{"formula": "C7H8MnO7", "sg": "P3221", "xc": "r2SCAN+rVV10", "electron DOS mass m_de [m₀]": 17, "conduction band effective density of states N_c at 300 K [cm^-3]": 1.7e+21, "energy offset of the next same-spin conduction band [eV]": 0.00, "hole effective mass m_p* [m₀]": 15, "DOS effective mass m*_DOS (holes) [m₀]": 9.6, "valence-band effective DOS at 300 K [cm^-3]": 7.5e+20}